Q: What does GAM give for H6 N4 Ni1 O4 in C2/m, no. 12 (2 GPa)?
A: The strong optical absorption onset E_onset at 10 μm⁻¹ is 2.324 eV, the R at 589 nm is 19.47 %, the index of refraction n for 589 nm light is 2.558, the optical constant k at λ = 589 nm is 0.216, the index of refraction n for 193 nm light is 1.447 and the optical constant k at λ = 193 nm is 0.246.

Task: estimate the PBEsol result for Ag3 Sc1 in P4/nmm, no. 129.
Answer: cell volume per atom 18.2 A^3/atom

Task: estimate the r2SCAN result for Au2 Bi1 In3 Ni10 in Pmmm, no. 47.
Answer: cell volume per atom 13.9 A^3/atom

Q: What does r2SCAN give for Al3 Fe2 Pt1 in P4/mmm, no. 123 (+2% [100] uniaxial strain) (remark: doubtful: the k-mesh, or the interpolation on it, may be too coarse)?
A: The ⟨ε⊥⟩ is -0.861 %.